compound	space group	functional	volume [Å³ per atom]
Li2SrPuCl8	No. 10	r2SCAN+rVV10	26
MgNi4Rh	No. 216	r2SCAN meta-GGA	12